{"formula": "NbSiC2", "sg": "P63mc", "xc": "GGA-PBE", "remark": "doubtful: it includes the strain energy of another functional's geometry", "formation energy from the elements [eV per atom]": 0.10}
{"formula": "Ir6GeAs", "sg": "R-3m", "xc": "GGA-PBEsol", "formation energy from the elements [eV per atom]": 0.32}
{"formula": "PbSc2TiO6", "sg": "R32", "xc": "r²SCAN", "formation energy from the elements [eV per atom]": -2.95}
{"formula": "Pb2CdSe3", "sg": "P-3m1", "xc": "PET-MAD-S 1.6 (machine-learned potential)", "formation energy from the elements [eV per atom]": -0.67}